Computed values

Within PBE, Nb2WCN2 in Amm2, No. 38 is found to have an average DOS within approximately ±0.2 eV of the Fermi level of 0.176 states/eV per atom.

The (010) facet of ordered Pt2Ge0.5Si0.5 in C2/m, No. 12 (4.0 Å thin film) was studied in PBEsol, where its average DOS within approximately ±0.2 eV of the Fermi level equals 0.512 states/eV per atom.

The (110) facet of NiAg2Al3 in P4/mmm, No. 123 (8.4 Å thin film) was studied in r2SCAN, where its average DOS within approximately ±0.2 eV of the Fermi level equals 0.318 states/eV per atom.

Within PBEsol, the (001) surface of Ru2Al3 in I4/mmm (14.4 Å film) (remark: doubtful) is found to have an average DOS within approximately ±0.2 eV of the Fermi level of 0.212 states/eV per atom.

Within LDA, the (0001) facet of alpha-Co in P63/mmc, No. 194 (7.9 Å thin film) is found to have an average DOS within approximately ±0.2 eV of the Fermi level of 0.933 states/eV per atom, a spin polarization near the Fermi level of -63.97 % and a maximum atom-resolved spin moment of 1.650 Bohr magnetons.

Within PBEsol, the (110) facet of B2 LiAg (13.2 Å thin film) (remark: doubtful) is found to have an average DOS within approximately ±0.2 eV of the Fermi level of 0.310 states/eV per atom.

Within LDA (VWN), the (10-10) facet of PtAu in R-3m, No. 166 (6.6 Å thin film) (remark: doubtful) is found to have an average DOS within approximately ±0.2 eV of the Fermi level of 0.893 states/eV per atom.

Within PBE, the (100) facet of PdNiGe in P4/nmm, No. 129 (5.4 Å thin film) is found to have an average DOS within approximately ±0.2 eV of the Fermi level of 0.504 states/eV per atom.

The (110) surface of B2 AlRu in Pm-3m (8.4 Å film) was studied in BLYP, where its average DOS within approximately ±0.2 eV of the Fermi level equals 0.854 states/eV per atom.

Within PBE, In in Im-3m, No. 229 is found to have an average DOS within approximately ±0.2 eV of the Fermi level of 0.475 states/eV per atom and a mean Fermi speed of 14.49 10⁵ m/s.

Measurements on FeBr2 (P-3m1) find an ordered moment of 4.2 μB (for Fe, 4.2 K). CdI2-type FeBr2 was studied in PBE, where its average DOS within approximately ±0.2 eV of the Fermi level equals 0.866 states/eV per atom, its mean Fermi speed equals 1.406 10⁵ m/s, its spin polarization near the Fermi level equals -100 % and its maximum atom-resolved spin moment equals 3.383 Bohr magnetons.

Within LDA, the (001) facet of MoSi2-type Ti2Zn (5.4 Å thin film) is found to have an average DOS within approximately ±0.2 eV of the Fermi level of 2.564 states/eV per atom.

The (10-10) facet of ScAgGe in P-62m, No. 189 (9.8 Å thin film) was studied in r2SCAN, where its average DOS within approximately ±0.2 eV of the Fermi level equals 0.472 states/eV per atom.

Within LDA, the (10-11) facet of In4Te3 in R-3m, No. 166 (11.1 Å thin film) (remark: doubtful) is found to have an average DOS within approximately ±0.2 eV of the Fermi level of 0.330 states/eV per atom.

Within PBEsol, the (010) facet of Ca3Au in Pnma, No. 62 (9.7 Å thin film) is found to have an average DOS within approximately ±0.2 eV of the Fermi level of 0.905 states/eV per atom.

NbSi3C4 in R3m was studied in PBEsol, where its average DOS within approximately ±0.2 eV of the Fermi level equals 0.393 states/eV per atom.

An isolated sheet of TaWMoS6 in Cm, No. 8 (thickness of 2 layers) was studied in r2SCAN+rVV10, where its average DOS within approximately ±0.2 eV of the Fermi level equals 0.289 states/eV per atom.

The (100) facet of LaRu2As2 in I4/mmm, No. 139 (8.4 Å thin film) was studied in r2SCAN, where its average DOS within approximately ±0.2 eV of the Fermi level equals 0.651 states/eV per atom.

The (11-20) facet of Ge3C in P-6m2, No. 187 (9.0 Å thin film) was studied in r2SCAN, where its average DOS within approximately ±0.2 eV of the Fermi level equals 0.108 states/eV per atom.

ordered Ta0.5Nb0.5C in P-6m2, No. 187 was studied in PBEsol, where its average DOS within approximately ±0.2 eV of the Fermi level equals 0.808 states/eV per atom, its mean Fermi speed equals 3.426 10⁵ m/s, its Voigt–Reuss–Hill shear modulus equals 125.6 GPa, its VRH Young's modulus equals 330.5 GPa, its C11 equals 503.6 GPa and its C12 equals 188.1 GPa.

A sheet of HfSeTe in P3m1 (3 layers) was studied in LDA, where its average DOS within approximately ±0.2 eV of the Fermi level equals 0.230 states/eV per atom.

Within LDA, the (11-20) facet of FePtNi in P3m1, No. 156 (6.7 Å thin film) is found to have an average DOS within approximately ±0.2 eV of the Fermi level of 1.055 states/eV per atom, a spin polarization near the Fermi level of -48.95 % and a maximum atom-resolved spin moment of 3.102 Bohr magnetons.

Within PBEsol, the (110) facet of NbRu2Al in Fm-3m, No. 225 (8.7 Å thin film) is found to have an average DOS within approximately ±0.2 eV of the Fermi level of 0.591 states/eV per atom.

HfCoSi in F-43m, No. 216 was studied in PBE, where its average DOS within approximately ±0.2 eV of the Fermi level equals 1.356 states/eV per atom, its mean Fermi speed equals 1.786 10⁵ m/s, its spin polarization near the Fermi level equals -30.67 %, its maximum atom-resolved spin moment equals 0.449 Bohr magnetons, its Voigt–Reuss–Hill shear modulus equals 49.68 GPa and its VRH Young's modulus equals 134.9 GPa.